{"formula": "titanium disilicide", "sg": "Cmcm", "case": "suspended (010)-oriented film, 1.58 nm in thickness,, [001] transport at 300 K, 11 atomic layers, two Si-terminated surfaces with an as-cut outer Si–Ti interlayer distance of 1.99 Å", "xc": "r²SCAN", "remark": "not checked against measurements", "ballistic conductance per unit width at E − E_F = -0.2 eV [G₀/nm]": 12.9, "ballistic conductance per unit width at E − E_F = -0.1 eV [G₀/nm]": 12.1, "ballistic conductance per unit width at E − E_F = +0.1 eV [G₀/nm]": 9.97, "ballistic conductance per unit width at E − E_F = +0.2 eV [G₀/nm]": 10.4}
{"formula": "cobalt monosilicide", "sg": "P2_13", "case": "suspended (100)-oriented film, 1.75 nm in thickness,, ordered adsorption of 5.2 H atoms per nm² on the upper surface of a film 32 atomic layers thick, both surfaces ending in Co/Si and cut 0.87 Å above the next Co/Si layer, current flow at 300 K along the in-plane <100> direction that conducts less", "xc": "RPBE on rescaled r²SCAN geometries", "remark": "not checked against measurements; functionals differ widely on its moments", "ballistic conductance per unit width at E − E_F = -0.2 eV [G₀/nm]": 5.36, "ballistic conductance per unit width at E − E_F = -0.1 eV [G₀/nm]": 3.98, "ballistic conductance per unit width at E − E_F = +0.1 eV [G₀/nm]": 4.22, "ballistic conductance per unit width at E − E_F = +0.2 eV [G₀/nm]": 4.12}
{"formula": "columbium", "sg": "Im-3m", "case": "suspended (110)-oriented film, 1.17 nm in thickness,, 5-atomic-layer slab, ordered H adsorption on the top side at a coverage of 6.4 × 10¹⁴ atoms/cm², conduction along [001] at 300 K", "xc": "r²SCAN", "remark": "not checked against measurements", "ballistic conductance divided by width (G_b/W) [G₀/nm]": 22.5, "ballistic conductance per unit cross-sectional area [×10¹⁵ S/m²]": 1.49, "bulk-normalized ballistic conductance per area": 0.779, "conductivity normalised by its bulk value at the same constant τ": 0.681, "ballistic conductance normalised by that of the bare film for the same transport direction": 0.902}
{"formula": "tantalum disilicide", "sg": "P6_222", "case": "suspended (10-10)-oriented film, 1.2 nm in thickness,, [0001] transport at 300 K, 17-atomic-layer slab with two Si-terminated surfaces, each cleaved 0.66 Å above the underlying Si layer", "xc": "PBEsol + non-self-consistent spin-orbit coupling on rescaled r²SCAN geometries", "remark": "not checked against measurements", "ballistic conductance divided by width (G_b/W) [G₀/nm]": 5.22, "ballistic conductance per unit cross-sectional area [×10¹⁵ S/m²]": 0.339, "bulk-normalized ballistic conductance per area": 1.01, "conductivity normalised by its bulk value at the same constant τ": 0.342}
{"formula": "Cu2Al3", "sg": "P-3m1", "case": "suspended (11-20)-oriented film, 1.43 nm in thickness,, 7-layer slab at 300 K, current in the [0001] direction", "xc": "PBEsol on rescaled r²SCAN geometries", "remark": "not checked against measurements", "ballistic conductance per unit width at E − E_F = -0.2 eV [G₀/nm]": 10.0, "ballistic conductance per unit width at E − E_F = -0.1 eV [G₀/nm]": 9.90, "ballistic conductance per unit width at E − E_F = +0.1 eV [G₀/nm]": 8.64, "ballistic conductance per unit width at E − E_F = +0.2 eV [G₀/nm]": 8.48}
{"formula": "titanium(III) nitride", "sg": "Fm-3m", "case": "suspended (100)-oriented film, 1.06 nm in thickness,, 5-atomic-layer slab, ordered F adsorption on the top side at a coverage of 5.6 × 10¹⁴ atoms/cm², conduction along [001] at 300 K", "xc": "PBEsol on rescaled r²SCAN geometries", "remark": "not checked against measurements", "ballistic conductance per unit width at E − E_F = -0.2 eV [G₀/nm]": 12.0, "ballistic conductance per unit width at E − E_F = -0.1 eV [G₀/nm]": 12.4, "ballistic conductance per unit width at E − E_F = +0.1 eV [G₀/nm]": 14.3, "ballistic conductance per unit width at E − E_F = +0.2 eV [G₀/nm]": 14.6}
{"formula": "tantalum(IV) carbide", "sg": "Fm-3m", "case": "suspended (100)-oriented film, 1.79 nm in thickness,, 8-layer slab at 300 K, current in the [011] direction", "xc": "PBEsol on rescaled r²SCAN geometries", "remark": "not checked against measurements", "ballistic conductance per unit width at E − E_F = -0.2 eV [G₀/nm]": 21.8, "ballistic conductance per unit width at E − E_F = -0.1 eV [G₀/nm]": 22.7, "ballistic conductance per unit width at E − E_F = +0.1 eV [G₀/nm]": 25.1, "ballistic conductance per unit width at E − E_F = +0.2 eV [G₀/nm]": 26.1}
{"formula": "vanadium disilicide", "sg": "P6_222", "case": "suspended (10-11)-oriented film, 1.07 nm in thickness,, [11-2-3] transport at 300 K, 23-atomic-layer slab with two Si-terminated surfaces, each cleaved 0.60 Å above the underlying Si layer", "xc": "RPBE on rescaled r²SCAN geometries", "remark": "not checked against measurements; functionals differ widely on its moments", "ballistic conductance divided by width (G_b/W) [G₀/nm]": 3.86, "ballistic conductance per unit cross-sectional area [×10¹⁵ S/m²]": 0.275, "bulk-normalized ballistic conductance per area": 0.615, "conductivity normalised by its bulk value at the same constant τ": 0.309}
{"formula": "PtAl2", "sg": "Fm-3m", "case": "free-standing 2.92 nm thick (110) film, 14 atomic layers, 300 K, current along [1-10]", "xc": "PBEsol + non-self-consistent spin-orbit coupling on rescaled r²SCAN geometries", "remark": "not checked against measurements", "ballistic conductance per unit width at E − E_F = -0.2 eV [G₀/nm]": 24.9, "ballistic conductance per unit width at E − E_F = -0.1 eV [G₀/nm]": 25.3, "ballistic conductance per unit width at E − E_F = +0.1 eV [G₀/nm]": 24.2, "ballistic conductance per unit width at E − E_F = +0.2 eV [G₀/nm]": 24.9}
{"formula": "molybdenum", "sg": "Im-3m", "case": "suspended (111)-oriented film, 1.18 nm in thickness,, 13-atomic-layer slab, ordered H adsorption on the top side at a coverage of 5.8 × 10¹⁴ atoms/cm², conduction along [10-1] at 300 K", "xc": "r²SCAN", "remark": "not checked against measurements", "ballistic conductance divided by width (G_b/W) [G₀/nm]": 6.63, "ballistic conductance per unit cross-sectional area [×10¹⁵ S/m²]": 0.434, "bulk-normalized ballistic conductance per area": 0.377, "conductivity normalised by its bulk value at the same constant τ": 0.115, "ballistic conductance normalised by that of the bare film for the same transport direction": 0.914}
{"formula": "Ag", "sg": "Fm-3m", "case": "free-standing 0.71 nm thick (111) film, 3 atomic layers, with 6.9 N atoms/nm² adsorbed in an ordered layer on the top face, 300 K, current along [1-21]", "xc": "PBEsol on rescaled r²SCAN geometries", "remark": "not checked against measurements", "ballistic conductance divided by width (G_b/W) [G₀/nm]": 4.94, "ballistic conductance per unit cross-sectional area [×10¹⁵ S/m²]": 0.546, "bulk-normalized ballistic conductance per area": 0.616, "conductivity normalised by its bulk value at the same constant τ": 0.286, "ballistic conductance normalised by that of the bare film for the same transport direction": 0.598}
{"formula": "niobium disilicide", "sg": "P6_222", "case": "suspended (10-11)-oriented film, 0.78 nm in thickness,, [11-2-3] transport at 300 K, 20-atomic-layer slab with two Si-terminated surfaces, each cleaved 0.67 Å above the underlying Si layer", "xc": "PBEsol on rescaled r²SCAN geometries", "remark": "not checked against measurements; partly reconstructed from the ideal cut", "ballistic conductance per unit width at E − E_F = -0.2 eV [G₀/nm]": 2.49, "ballistic conductance per unit width at E − E_F = -0.1 eV [G₀/nm]": 1.54, "ballistic conductance per unit width at E − E_F = +0.1 eV [G₀/nm]": 2.30, "ballistic conductance per unit width at E − E_F = +0.2 eV [G₀/nm]": 2.73}
{"formula": "osmium monosilicide", "sg": "Pm-3m", "case": "suspended (111)-oriented film, 2.97 nm in thickness,, 35 atomic layers, Si-terminated on both sides, T = 300 K, transport along [10-1]", "xc": "RPBE on rescaled r²SCAN geometries", "remark": "not checked against measurements", "ballistic conductance per unit width at E − E_F = -0.2 eV [G₀/nm]": 18.7, "ballistic conductance per unit width at E − E_F = -0.1 eV [G₀/nm]": 16.6, "ballistic conductance per unit width at E − E_F = +0.1 eV [G₀/nm]": 14.6, "ballistic conductance per unit width at E − E_F = +0.2 eV [G₀/nm]": 13.3}
{"formula": "cobalt metal", "sg": "P6_3/mmc", "case": "suspended (10-10)-oriented film, 1.7 nm in thickness,, 16 atomic layers thick, both Co surface layers 0.71 Å above the subsurface layer as cut, current in the [0001] direction at 300 K", "xc": "GGA-PBEsol", "remark": "not checked against measurements", "ballistic conductance per unit width at E − E_F = -0.2 eV [G₀/nm]": 22.4, "ballistic conductance per unit width at E − E_F = -0.1 eV [G₀/nm]": 22.5, "ballistic conductance per unit width at E − E_F = +0.1 eV [G₀/nm]": 23.9, "ballistic conductance per unit width at E − E_F = +0.2 eV [G₀/nm]": 24.2}
{"formula": "ScAl", "sg": "Pm-3m", "case": "suspended (111)-oriented film, 0.68 nm in thickness,, 7 atomic layers, Al-terminated on both sides, T = 300 K, transport along [1-21]", "xc": "PBEsol on rescaled r²SCAN geometries", "remark": "not checked against measurements", "ballistic conductance per unit width at E − E_F = -0.2 eV [G₀/nm]": 5.22, "ballistic conductance per unit width at E − E_F = -0.1 eV [G₀/nm]": 3.72, "ballistic conductance per unit width at E − E_F = +0.1 eV [G₀/nm]": 3.35, "ballistic conductance per unit width at E − E_F = +0.2 eV [G₀/nm]": 2.61}
{"formula": "Al3Ir", "sg": "P6_3/mmc", "case": "suspended (0001)-oriented film, 1.16 nm in thickness,, 9 atomic layers thick, Al outermost and Al/Ir second on each side, 1.32 Å apart before relaxation, current in the [1-100] direction at 300 K", "xc": "r²SCAN", "remark": "not checked against measurements; magnetic here, unlike the bulk, perhaps spuriously", "ballistic conductance per unit width at E − E_F = -0.2 eV [G₀/nm]": 6.99, "ballistic conductance per unit width at E − E_F = -0.1 eV [G₀/nm]": 6.49, "ballistic conductance per unit width at E − E_F = +0.1 eV [G₀/nm]": 5.53, "ballistic conductance per unit width at E − E_F = +0.2 eV [G₀/nm]": 5.17}
{"formula": "Au", "sg": "Fm-3m", "case": "free-standing 1.19 nm thick (111) film, 5 atomic layers, with 6.8 O atoms/nm² adsorbed in an ordered layer on the top face, 300 K, current along [10-1]", "xc": "PBEsol on rescaled r²SCAN geometries", "remark": "not checked against measurements; partly reconstructed from the ideal cut", "ballistic conductance per unit width at E − E_F = -0.2 eV [G₀/nm]": 9.13, "ballistic conductance per unit width at E − E_F = -0.1 eV [G₀/nm]": 9.02, "ballistic conductance per unit width at E − E_F = +0.1 eV [G₀/nm]": 8.68, "ballistic conductance per unit width at E − E_F = +0.2 eV [G₀/nm]": 8.62}
{"formula": "Os2Al3", "sg": "I4/mmm", "case": "suspended (110)-oriented film, 1.1 nm in thickness,, 5-layer slab at 300 K, current in the [1-10] direction", "xc": "RPBE on rescaled r²SCAN geometries", "remark": "not checked against measurements", "ballistic conductance divided by width (G_b/W) [G₀/nm]": 7.86, "ballistic conductance per unit cross-sectional area [×10¹⁵ S/m²]": 0.548, "bulk-normalized ballistic conductance per area": 0.984, "conductivity normalised by its bulk value at the same constant τ": 0.561}
{"formula": "hafnium(III) nitride", "sg": "Fm-3m", "case": "suspended (111)-oriented film, 1.17 nm in thickness,, 9 atomic layers, Hf-terminated on both sides, T = 300 K, transport along [10-1]", "xc": "RPBE on rescaled r²SCAN geometries", "remark": "not checked against measurements; functionals differ widely on its moments", "ballistic conductance per unit width at E − E_F = -0.2 eV [G₀/nm]": 11.2, "ballistic conductance per unit width at E − E_F = -0.1 eV [G₀/nm]": 10.4, "ballistic conductance per unit width at E − E_F = +0.1 eV [G₀/nm]": 9.59, "ballistic conductance per unit width at E − E_F = +0.2 eV [G₀/nm]": 10.5}
{"formula": "ditungsten nitride", "sg": "I4_1/amd", "case": "suspended (001)-oriented film, 0.79 nm in thickness,, 12 atomic planes thick, symmetric W-terminated slab cut 0.14 Å above the nearest underlying N layer, at 300 K, I ∥ the poorer-conducting in-plane <100> axis", "xc": "r²SCAN", "remark": "not checked against measurements", "ballistic conductance per unit width at E − E_F = -0.2 eV [G₀/nm]": 6.70, "ballistic conductance per unit width at E − E_F = -0.1 eV [G₀/nm]": 6.13, "ballistic conductance per unit width at E − E_F = +0.1 eV [G₀/nm]": 3.96, "ballistic conductance per unit width at E − E_F = +0.2 eV [G₀/nm]": 4.58}
{"formula": "tantalum(III) nitride", "sg": "P-6m2", "case": "suspended (0001)-oriented film, 1.3 nm in thickness,, 9 atomic layers thick, Ta-terminated top and bottom, top side covered with 6.7 ordered H adatoms per nm², current in the [1-100] direction at 300 K", "xc": "PBEsol + non-self-consistent spin-orbit coupling on rescaled r²SCAN geometries", "remark": "not checked against measurements; a slightly lower magnetic state may exist", "ballistic conductance divided by width (G_b/W) [G₀/nm]": 5.09, "ballistic conductance per unit cross-sectional area [×10¹⁵ S/m²]": 0.305, "bulk-normalized ballistic conductance per area": 16.1, "conductivity normalised by its bulk value at the same constant τ": 15.1}
{"formula": "zirconium disilicide", "sg": "Cmcm", "case": "suspended (110)-oriented film, 0.84 nm in thickness,, [001] transport at 300 K, 14-atomic-layer slab with two Si-terminated surfaces, each cleaved 0.37 Å above the underlying Si layer", "xc": "PBEsol + non-self-consistent spin-orbit coupling on rescaled r²SCAN geometries", "remark": "not checked against measurements", "ballistic conductance divided by width (G_b/W) [G₀/nm]": 4.11, "ballistic conductance per unit cross-sectional area [×10¹⁵ S/m²]": 0.384, "bulk-normalized ballistic conductance per area": 1.02, "conductivity normalised by its bulk value at the same constant τ": 0.576}
{"formula": "scandium trialuminide", "sg": "Pm-3m", "case": "suspended (110)-oriented film, 1.3 nm in thickness,, 9 atomic layers thick, Al-terminated top and bottom, top side covered with 4.2 ordered O adatoms per nm², current in the [1-10] direction at 300 K", "xc": "r²SCAN", "remark": "not checked against measurements", "ballistic conductance divided by width (G_b/W) [G₀/nm]": 5.86, "ballistic conductance per unit cross-sectional area [×10¹⁵ S/m²]": 0.349, "bulk-normalized ballistic conductance per area": 0.611, "conductivity normalised by its bulk value at the same constant τ": 0.291, "ballistic conductance normalised by that of the bare film for the same transport direction": 0.818}
{"formula": "gold dialuminide", "sg": "Fm-3m", "case": "suspended (111)-oriented film, 0.35 nm in thickness,, [1-21] transport at 300 K, 3 atomic layers, two Al-terminated surfaces with an as-cut outer Al–Au interlayer distance of 0.87 Å", "xc": "RPBE on rescaled r²SCAN geometries", "remark": "not checked against measurements", "ballistic conductance divided by width (G_b/W) [G₀/nm]": 4.38, "ballistic conductance per unit cross-sectional area [×10¹⁵ S/m²]": 0.965, "bulk-normalized ballistic conductance per area": 1.33, "conductivity normalised by its bulk value at the same constant τ": 1.31}
{"formula": "ZrN", "sg": "Fm-3m", "case": "free-standing 2.29 nm thick (100) film, 10 atomic layers, 300 K, current along [001]", "xc": "RPBE on rescaled r²SCAN geometries", "remark": "not checked against measurements", "ballistic conductance divided by width (G_b/W) [G₀/nm]": 28.5, "ballistic conductance per unit cross-sectional area [×10¹⁵ S/m²]": 0.958, "bulk-normalized ballistic conductance per area": 0.930, "conductivity normalised by its bulk value at the same constant τ": 0.839}
{"formula": "Pd2Al3", "sg": "P-3m1", "case": "free-standing 2.06 nm thick (0001) film, 20 atomic layers, both faces Al-terminated and cut 1.02 Å above the next Pd layer, 300 K, current along [1-100]", "xc": "PBEsol on rescaled r²SCAN geometries", "remark": "not checked against measurements", "ballistic conductance divided by width (G_b/W) [G₀/nm]": 14.0, "ballistic conductance per unit cross-sectional area [×10¹⁵ S/m²]": 0.528, "bulk-normalized ballistic conductance per area": 0.926, "conductivity normalised by its bulk value at the same constant τ": 0.963}
{"formula": "Al2Sc", "sg": "Fd-3m", "case": "free-standing 1.16 nm thick (110) film, 9 atomic layers, both faces Al-terminated, 300 K, current along [001]", "xc": "r²SCAN", "remark": "not checked against measurements", "ballistic conductance divided by width (G_b/W) [G₀/nm]": 5.44, "ballistic conductance per unit cross-sectional area [×10¹⁵ S/m²]": 0.364, "bulk-normalized ballistic conductance per area": 0.682, "conductivity normalised by its bulk value at the same constant τ": 0.429}
{"formula": "wolfram", "sg": "Im-3m", "case": "suspended (110)-oriented film, 1.12 nm in thickness,, 5-atomic-layer slab, ordered H adsorption on the top side at a coverage of 7 × 10¹⁴ atoms/cm², conduction along [1-1-1] at 300 K", "xc": "PBEsol on rescaled r²SCAN geometries", "remark": "not checked against measurements", "ballistic conductance divided by width (G_b/W) [G₀/nm]": 15.8, "ballistic conductance per unit cross-sectional area [×10¹⁵ S/m²]": 1.10, "bulk-normalized ballistic conductance per area": 1.15, "conductivity normalised by its bulk value at the same constant τ": 0.772, "ballistic conductance normalised by that of the bare film for the same transport direction": 0.895}
{"formula": "Ru2Al3", "sg": "I4/mmm", "case": "suspended (101)-oriented film, 0.66 nm in thickness,, [010] transport at 300 K, 11-atomic-layer slab with two Al-terminated surfaces, each cleaved 0.58 Å above the underlying Al layer", "xc": "RPBE on rescaled r²SCAN geometries", "remark": "not checked against measurements", "ballistic conductance per unit width at E − E_F = -0.2 eV [G₀/nm]": 5.55, "ballistic conductance per unit width at E − E_F = -0.1 eV [G₀/nm]": 4.81, "ballistic conductance per unit width at E − E_F = +0.1 eV [G₀/nm]": 4.27, "ballistic conductance per unit width at E − E_F = +0.2 eV [G₀/nm]": 4.09}